bare Ru(10-10) slab, reaction aniline → NHPh* + H* (by N-H scission), 0.92 nm² surface unit cell / rev-vdW-DF2//r2SCAN+rVV10 (remark: not checked against measurements; its electronic state is in doubt; r2SCAN+rVV10's magnetism here may be an artefact) / energy of the adsorbed products relative to the separated reactants, with surface annealing: -3.49 eV
Si DB with three C nearest neighbours near the interface of SiO₂/4H-SiC, polar faces, 0.8 Å into the 4H-SiC from interface 1, the Si face, (0001), of 4H-SiC against SiO2, total charge 0, reaction: Si• + HCl → Si-Cl + H / r2SCAN+rVV10 (remark: one path at one site in one model; the released atom ends up bonded, not free; not checked against measurements) / apparent reaction barrier measured from the isolated neutral dangling bond and gaseous HCl: 1.62 eV / ΔEFS vs. DB⁰ + HCl(g): -0.79 eV / E(separated products) − E(separated reactants): 1.33 eV
hydrogenated amorphous silicon nitride (SiN:H) with 20% H (modelled as Si44N62H26), one He atom / transition-state theory on r2SCAN+rVV10 (remark: not checked against measurements; the glass is a bond-switching model; uncertain by an order of magnitude or more; a real film may be far more permeable) / 5-cell median of log₁₀ permeability at 25 °C in the dilute limit, with permeability in mol·m/(m²·s·Pa): -25.7 / 5-cell median of log₁₀ permeability at 200 °C in the dilute limit, with permeability in mol·m/(m²·s·Pa): -21.1 / 5-cell median of log₁₀ permeability at 400 °C in the dilute limit, with permeability in mol·m/(m²·s·Pa): -18.8
amorphous InZnO_x (In/Zn = 1/3), In atom (bonded to 6 O; 3.31 Å from the defect) at interstitial H (charge -1; as H on metal; nearest metals Zn at 1.6 Å, Zn at 1.7 Å, Zn at 2.6 Å, Zn at 2.6 Å and Zn at 2.8 Å) / LAK on r2SCAN geometries (remark: such values missed their lab check, which had only other elements; a learned potential made the glass; usually not the lowest form at this charge; includes a lasting rearrangement of the glass) / ¹¹⁵In quadrupole coupling C_Q (eQV_zz/h): 139 MHz
Yb-doped wurtzite GaN with Yb on 16.7% of cation sites, 0 GPa, Ga₄₀Yb₈N₄₈ quasirandom supercell, single configuration, one polar domain / HSE06 (remark: not checked against measurements) / C11: 301 GPa / C12: 132 GPa / C13: 113 GPa / C33: 291 GPa / C44: 83 GPa
monoclinic (P21/c) ZrO2 with La on 12.5% of the cation sites and compensating vacancies on 3.12% of the O sites, with the dopants clustered on neighbouring sites, Zr₂₈La₄O₆₂ supercell, zero stress / HSE06 (remark: not checked against measurements; a more distorted form of the stress-free monoclinic phase is lower) / calculated energy band gap (counting any defect levels): 5.43 eV
adsorbate-free TiN(100), ordered monolayer of the thiol C11H24S (R-SH → RS* + ½ H2, R = undecyl) / rev-vdW-DF2 (remark: this kind of calculation missed its lab check) / surface density that minimises the energy per adsorbed molecule (3.2, 3.74 and 4.48 compared): 4.48 molecules/nm²
amorphous InGaZnO4 of low density (5.24 g/cm³), Ga atom (neighbours O at 1.83, 1.89 and 1.90 Å; H at 1.61 Å; nearest metal Zn at 3.01 Å; 1.61 Å from the defect) at an O vacancy holding two H (charge 0; as two H on metals; the missing O was bonded to 1 In, 1 Ga and 1 Zn; nearest metals Ga at 1.7 Å, Zn at 1.8 Å, In at 2.7 Å, Zn at 2.8 Å and In at 3.5 Å) / LAK on r2SCAN geometries (remark: such values missed their lab check; a learned potential made the glass) / C_Q(⁷¹Ga): 15.1 MHz / quadrupolar asymmetry parameter ηQ: 0.17
Al-substituted rutile TiO₂ (16-f.u. supercell, 2 Al_Ti, 1 oxygen vacancy), lowest arrangement found, (110) film at -2% biaxial strain, space group Fmm2 / r2SCAN+rVV10 (remark: not checked against measurements; the rutile cell can't hold a distortion that may lower it; for one orientation of the dopants) / avg. bond distance for Al: 1.878 Å / shortest Al bond length: 1.847 Å / effective coordination number (ECoN) of Al: 5.9 / maximum atomic displacement of Al relative to its ideal position: 0.06 Å / avg. bond distance for Ti: 1.913 Å / shortest Ti bond length: 1.737 Å
Mo native oxide, modeled as a-MoO₃ with 4.1 OH/nm², reaction Ru(tmm)(CO)3 → Ru(tmm)(CO)2* + CO (Ru(tmm)(CO)3 = tricarbonyl(trimethylenemethane)ruthenium) at a full inhibitor layer of acetic acid (bound by AcOH + OH* → C2H3O2* + H2O; 4.1 per nm²), supercell area 1.46 nm², p_gas = 10 Pa / transition-state theory on rev-vdW-DF2//r2SCAN+rVV10 (remark: not checked against measurements; a structure isn't fully relaxed; from a constrained structure, not a true saddle; one patch of a glass that a learned potential made; the reference layer relaxed to a lower form; with estimated vibrations) / Ea(from adsorbed state, 250 °C) in the Arrhenius rate law: 1.66 eV / common logarithm of the forward reaction rate coefficient (per second, from the adsorbed state) at 250 °C: -2.6 / log10(k_rev/s⁻¹) at 250 °C: 6.8
Ge_i in amorphous Si₃N₄, average of the lowest-energy sites of the cells / DD-PBE0 on r2SCAN geometries (remark: not checked against measurements; a learned potential made the glass; the guest binds to a flaw of the glass in some cells; a charge between them is left out, as it didn't stay on the guest) / transition level (4+/2+) above Ev: 0.69 eV
amorphous HfO2 on amorphous In2O3, O atom (bonded to 3 Hf at 1.99 to 2.14 Å; 5.3 Å into the amorphous HfO2 from the interface) in a stack / r2SCAN ΔSCF on HSE06 geometries (remark: atoms' shifts narrowly missed their lab check; one small model of the interface; includes this model's interface dipole) / O 1s core-level shift with respect to the mean binding energy in the a-In₂O₃ interior: 0.50 eV
orthorhombic TiSi₂ (titanium disilicide) in Fddd, Ni_Ti center, chemical potentials bounded by the elemental phases or spontaneous vacancy formation, competing compounds not considered / optB86b-vdW on r2SCAN geometries (remark: not checked against measurements) / dissolution energy of Ni from bulk Ni (Ti-rich): 2.08 eV / dissolution energy of Ni from bulk Ni (Si-rich): 0.43 eV
Co(0001) (clean surface), F atom (bonded to 3 Co of the surface; one of 3 alike) of reacted NF3 (split into N (on Co) and 3 × F (on Co)), surface coverage 1.19 nm⁻² / RPBE ΔSCF on r2SCAN+rVV10 geometries (remark: its lab check passed, but had no case like this; other products may be lower) / BE(F 1s) relative to the Fermi edge with single-line experimental calibration: 683.72 eV
gas-phase reaction P(tBu)Cl2 → PCl2 + tBu / ωB97M(2)//PBE0-D3(BJ) / bond dissociation enthalpy (BDE) at 298 K: 283.0 kJ/mol
reaction Mo((CH3)3CN)2(N(CH3)2)2* → Mo((CH3)3CN)2(N(CH3)2)* + N(CH3)2* on Mo(110) precovered with 3.4 C2H5 per nm², 1.75 nm² surface supercell / harmonic transition-state theory on rev-vdW-DF2 (remark: this method missed its lab check on clean surfaces' barriers; the barrier may be too high, as the path starts above the reactants' lowest state; may be too fast, as any rise to the separated fragments isn't counted) / log10 of the probability of reaction per impinging gas molecule at 300 °C, provided the layer does not block it: 0.0
gaseous W(CO)4(OH2)⁺, doublet, cation of: aquatetracarbonyltungsten / ωB97X-D3(BJ) / min. W-C distance (centre to ligand): 2.013 Å / longest W–C distance from the central atom to a ligand: 2.071 Å / tungsten–oxygen distance (centre to ligand): 2.178 Å / C-W-C bond angle (min.): 85 deg / largest ∠C–W–C: 179 deg / θ_min(C–W–O): 91 deg
a-In–Ga–Zn–O with cation ratio In:Ga:Zn = 1:1:2, Zn atom (bonded to 5 O; to 4 O without the defect; 2.47 Å from the defect) at interstitial H (charge +1; as a hydroxyl; nearest metals Zn at 2.2 Å, Zn at 2.4 Å, Zn at 2.5 Å, Ga at 2.5 Å and In at 2.7 Å) / HSE06 on r2SCAN geometries (remark: such values missed their lab check; a learned potential made the glass; the sign means little, as η is near 1) / ⁶⁷Zn quadrupole coupling constant (C_Q): 21.4 MHz
free-standing HfO₂ slab (parent phase: antipolar orthorhombic Pbca, orientation: (011), cation layers: 5), indexing cell: 10.0 × 5.2 × 5.0 Å, adsorbates: none / r2SCAN on r2SCAN+rVV10 geometries (remark: not checked against measurements) / parent-crystal ΔE vs. bulk monoclinic (P21/c): 44.1 meV per cation
a-In–Ga–Zn–O with cation ratio In:Ga:Zn = 4:1:1, Ga atom (neighbours O at 1.79, 1.84, 1.85 and 1.92 Å; nearest metal In at 3.00 Å), pristine structure from quench run 2 / r2SCAN ΔSCF (remark: not checked against measurements; a learned potential made the glass) / Ga 2p XPS binding energy shift vs. the mean over Ga atoms in the defect-free film: -0.15 eV
gas-phase reaction SeH2 → SeH + H / a collision-limit estimate on ωB97M-V//PBE0-D3(BJ) (remark: not checked against measurements) / log10(k∞,max/s⁻¹) at 200 °C: -19.7 / log10(k∞,max/s⁻¹) at 300 °C: -13.5 / log10(k∞,max/s⁻¹) at 400 °C: -9.1
one Ca atom on a free-standing GaSe monolayer missing one Se atom from its upper face / rev-vdW-DF2 on r2SCAN+rVV10 geometries (remark: the same calculation in r2SCAN+rVV10 missed its lab check; a lower state that displaces an atom of the sheet isn't counted) / E_sheet + E_free atom − E_sheet+atom at the most stable site: 2.55 eV / lowest-energy-site energy with respect to an adatom on the pristine monolayer: -1.04 eV
an extra Mg atom in organosilicate glass (SiCOH) with one methyl group to three Si, charge 0, mean over cells' lowest sites / r2SCAN+rVV10 on r2SCAN geometries (remark: not checked against measurements; the glass is a bond-switching model) / incorporation energy with respect to bulk Mg: 0.60 eV / solution energy with a gas-phase Mg atom as reference: -1.21 eV
adsorbed Bi cluster of size n = 3 on W(110), without surface reaction / r2SCAN+rVV10 (remark: this method missed its lab check) / energy of the heaped or upright form less the flat-lying form: 3.47 eV
tetragonal intermetallic Ta₅Ga₃ in I4/mcm, relaxed using the r2SCAN functional / HSE06 / a-axis ρ₀λ figure of merit in the constant-mean-free-path approximation: 33.8 ×10⁻¹⁶ Ω m² / ρ₀λ product along c (constant mean free path approximation): 13.3 ×10⁻¹⁶ Ω m² / ρλ (constant λ, from direction-averaged σ): 22.3 ×10⁻¹⁶ Ω m²
gas-phase dissociative electron attachment e⁻ + Si(OMe)2(OiPr) → Si(OMe)2 + OiPr⁻ / PBE0-D3(BJ)//ωB97X-D3(BJ) (remark: not checked against measurements) / thermochemical threshold Eth(0 K): 1.24 eV
orthorhombic zirconium niobium phosphide (ZrNbP) in Pnma, r2SCAN-relaxed structure, b < a < c / LAK / G/A (ballistic) across (001): 0.384 ×10¹⁵ S/m² / G/A (ballistic) across (100): 0.395 ×10¹⁵ S/m² / G/A (ballistic) across (010): 0.334 ×10¹⁵ S/m² / G/A (ballistic) across (110): 0.350 ×10¹⁵ S/m² / G/A (ballistic) across (101): 0.393 ×10¹⁵ S/m² / G/A (ballistic) across (011): 0.341 ×10¹⁵ S/m²
hydroxylated monoclinic ZrO2(-111), with 4.5 bridging OH per nm², reaction O-[C3H9Si]* + HfCl4 → O-HfCl3* + [C3H9Si]Cl at a full inhibitor layer of (dimethylamino)trimethylsilane (bound by SiMe3(NMe2) + H* → SiC3H9* + C2H7N; 3.0 per nm²), 1.33 nm² cell, gas at 10 Pa / transition-state theory on ωB97M-V//r2SCAN+rVV10 (remark: not checked against measurements; from a constrained structure, not a true saddle; the top may be a constrained point on the way into the layer; with estimated vibrations) / common logarithm of the net per-site reaction rate in s⁻¹ at 150 °C, competition from other reactions ignored: -5.7 / common logarithm of the net per-site reaction rate in s⁻¹ at 250 °C, competition from other reactions ignored: -4.6 / common logarithm of the net per-site reaction rate in s⁻¹ at 350 °C, competition from other reactions ignored: -3.8
cubic Ir (iridium) in Fm-3m, Cl at a vacancy trap site / RPBE on rescaled r2SCAN geometries (remark: not checked against measurements; the small cell strains the interstitial, raising its energy) / common logarithm of the vacancy content per matrix atom that puts half of the Cl in Cl–vacancy complexes at 100 °C: -72.3 / common logarithm of the vacancy content per matrix atom that puts half of the Cl in Cl–vacancy complexes at 400 °C: -40.8 / common logarithm of the vacancy content per matrix atom that puts half of the Cl in Cl–vacancy complexes at 800 °C: -26.2
bare Cu(100), ordered monolayer of the phosphonic acid C18H39O3P (R-PO(OH)2 → RPO3H* + ½ H2, R = octadecyl), 3.94 molecules per nm², 1 per cell / r2SCAN+rVV10 on rev-vdW-DF2 geometries (remark: not checked against measurements) / ΔE_rxn per molecule (vs uncoated surface + gas, negative if favourable): -3.41 eV / Φ_bare: 4.70 eV
fourth transition state in the aqueous cleavage of the Si-N bond of Si(NH2)3-N(SiH3)2 (a cluster model of silicon nitride) by acid hydrolysis with H3O⁺, 3 further explicit waters, etchant at 1 mol/L, associative path; at this point: H transfer / B3LYP-D4/C-PCM / Si–N distance to the leaving group: 1.945 Å / absolute value of the imaginary frequency: 214 cm-1
neutral W atom interacting with a neutral Pb atom in vacuum, lowest electronic state found, head-on collision, vs. center-of-mass energy / scalar-relativistic PBE0 (remark: not checked against measurements) / classical turning point at 300 eV: 1.033 Å / classical turning point at 1000 eV: 0.785 Å / classical turning point at 3000 eV: 0.592 Å